According to rev-vdW-DF2, AlH(N(CH3)3) adsorbed on Al-terminated θ-CuAl2(001) has a closest Al(ads)–Cu(surf) contact of 2.61 angstrom, a shortest adsorbate-surface Al-Al bond length of 2.67 angstrom, a closest H(ads)–Al(surf) contact of 1.76 angstrom, a r(Al–N) within the adsorbate of 2.12 angstrom, a r(C–N) within the adsorbate of 1.48 angstrom and a r(Al–H) within the adsorbate of 1.78 angstrom.

According to PBE0-D3(BJ) on r2SCAN+rVV10 geometries, one Xe atom in a-SiO2 after densification (at one cell's bottleneck, in a ring of 9 Si and 9 O atoms, centred 1.83 Å from the nearest atom of the undisturbed glass, closest contact Xe to O 2.68 Å) (remark: not checked against measurements; the glass is a bond-switching model) has an E_TS − E_gas for permeation (TS: highest point of the easiest path through the glass, gas: free-gas reference state) of 5.29 eV and an E_a for diffusion (highest transition state on the easiest route through the glass vs. the most stable site) of 4.19 eV.

At the rev-vdW-DF2//r2SCAN+rVV10 level, the reaction Al* + 3 F* + 2 CH4(g) → Al vacancy + AlF(CH3)2(g) + 2 HF(g) at a top Al atom (originally bonded to 5 F) on α-AlF3 (11-20) (1.39 nm² cell) (remark: r2SCAN+rVV10 missed its lab check on which materials etch) shows an overall ΔE per removed atom of 7.15 eV.

According to scalar-relativistic CCSD(T), an isolated Ar⁰–Os⁰ atom pair (lowest electronic state found, relative to the separate atoms) (remark: not checked against measurements; lacks spin-orbit coupling, which matters here) has an interaction energy at a separation of 1.6 Å of 11.49 eV, an interaction energy at a separation of 1.8 Å of 5.323 eV, an interaction energy at a separation of 2 Å of 2.755 eV, an interaction energy at a separation of 2.2 Å of 1.474 eV, an interaction energy at a separation of 2.4 Å of 0.837 eV and an interaction energy at a separation of 2.6 Å of 0.503 eV.

According to LAK ΔSCF on r2SCAN geometries, a Zn atom (with a share of the trapped electrons; neighbours O at 1.94, 1.98 and 2.06 Å; nearest metal In at 2.85 Å; 4.37 Å from the defect) at interstitial H (charge -1; as a hydroxyl; nearest metals Zn at 2.3 Å, Zn at 2.4 Å, Zn at 2.4 Å, Zn at 2.5 Å and In at 2.8 Å) in amorphous indium zinc oxide with an atomic In:Zn ratio of 1:5 (remark: not checked against measurements; a learned potential made the glass; it may ionize in a larger cell; metals trap two of the electrons, and in HSE06 such forms are almost never as stable as charge +1; without the cell's charged background, about 0.2 eV higher per unit of positive charge) has a Zn 2p core-level shift (CLS) from the mean Zn binding energy in the pristine film of -0.23 eV.

At the LAK + defect scattering theory level, the point defect Cl_{Sc} in ScAl (Pm-3m) (remark: not checked against measurements; may depend on the cell's size) shows a Δρ_0/c in the dilute limit of 48.6 μΩ cm per at.%.

According to HSE06 on r2SCAN geometries, Sn-doped InAs (F-43m, 6.6×10²⁰ cm⁻³, 3.7% of In sites substituted) (periodic array of neutral dopants, at the undoped r2SCAN+rVV10 lattice, no spin-orbit coupling) (remark: this method missed its lab check) has a calculated band gap change of the undoped host at the same electron concentration in a jellium background of -0.038 eV.

At the r2SCAN+rVV10 level, undoped tetragonal Hf0.5Zr0.5O2 (P42/nmc) with charge-uncompensated vacancies on 3.12% of O sites (clamped to the polar phase's (111) plane at -2% biaxial strain, in its own lowest orientation, one quasi-random Hf16Zr16O62 cell) (remark: the tetragonal cell is distorted, and is tetragonal only on average; the atoms moved further after the cell was relaxed, which leaves some stress) shows a Hf effective coordination number of 6.4, a mean bond length around Hf of 2.119 angstrom, a Zr effective coordination number of 6.3, a mean bond length around Zr of 2.144 angstrom, an O effective coordination number of 3.3 and a mean bond length around O of 2.131 angstrom.

At the DFT-HSE06 level, LiCu2P2 (I4/mmm) (r2SCAN structure) shows an average Fermi velocity of 9.89 ×10⁵ m/s.

At the harmonic transition-state theory on r2SCAN+rVV10//rev-vdW-DF2 level, the Ir(CH2CHCH2)3* → Ir(CH2CHCH2)2(CH2CHCH)* + H* step on the Si-terminated IrSi(011) slab (axes b < a < c) (remark: the same calculation in rev-vdW-DF2 missed its lab check on barriers) shows a log10 of the forward rate coefficient in s⁻¹ at 200 °C of 3.4, a log10 of the forward rate coefficient in s⁻¹ at 300 °C of 5.1, a log10 of the forward rate coefficient in s⁻¹ at 400 °C of 6.3, a common logarithm of the rate constant of the back reaction in s⁻¹ per site, at 300 °C and unit coverages of -8.6 and a log10 of the reaction probability per incident gas molecule at 300 °C of 0.0.

At the CCSD(T)//ωB97X-D3(BJ) level, the dissociative attachment process e + PtI2 → I⁻ + PtI in the gas phase (remark: not checked against measurements) shows a thermochemical threshold at 0 K of -0.37 eV.

According to ωB97M-V//ωB97X-D3(BJ), the gas-phase reaction Zn(SiCl3)Cl⁻ → ZnCl + SiCl3⁻ (remark: not checked against measurements) has a dissociation energy D_0 of 1.39 eV.

According to B2GP-PLYP-D3(BJ)//ωB97X-D3(BJ), the gas-phase dissociative electron attachment e⁻ + WO2(NH2) → WO2 + NH2⁻ (remark: not checked against measurements) has a thermochemical threshold at 0 K of 4.01 eV.

At the r2SCAN+rVV10 level, (cyclopentadienyl)tris(dimethylamido)hafnium adsorbed on a full inhibitor layer of butylphosphonic acid (bound by BuPO3H2 + OH* → PC4H10O3* + H2O; 3.3 per nm²) on amorphous HfO2 with 6.7 OH per nm² (1.19 nm² cell) (remark: not checked against measurements; one patch of a glass that a learned potential made) shows an adsorption energy of the intact molecule, negative when bound of -0.85 eV.

According to PBE0-D3(BJ), gaseous GaEt3(C2H4) has a shortest center-to-ligand Ga-C distance of 1.988 angstrom, a longest Ga-C bond length, centre to ligand of 2.774 angstrom, an intrinsic atomic orbital charge on the central Ga of 0.80 e and a q(Ga) of the central atom from Bader analysis of 1.28 e.

According to ωB97X-D3(BJ), the oxidative addition reaction Ir(Me-amd)(CO)(g) + SiH4(g) → IrH(Me-amd)(SiH3)(CO)(g) (Me-amd: N,N'-dimethylacetamidinate) has a Hirshfeld atomic charge on iridium in reactant 1 of 0.06 e, a length of the reacting Si–H bond in the second reactant of 1.48 angstrom, a Mayer bond order of the reacting Si-H bond in the second reactant of 0.96 and a Hirshfeld (stockholder) charge of silicon in the second reactant of 0.29 e.